DFT results

When monoclinic In2B5N4As3 (Cm, no. 8) is calculated with r2SCAN+SOC, the calculated band gap is 0.00 eV.

When tetragonal CGe2Si5 (I-42m, no. 121) (sheared by +1.5% between the [110] and [001] axes) is calculated with HSE06 hybrid DFT, the calculated band gap is 0.71 eV.

When rhombohedral Pb4MgSe2Te3 (R3m, no. 160) is calculated with HSE06 hybrid DFT, the calculated band gap is 0.86 eV.

When trigonal Mg2Cd4S3Se3 (P3m1, no. 156) (+1% equibiaxial strain in (0001)) is calculated with HSE06 hybrid DFT, the calculated band gap is 2.07 eV.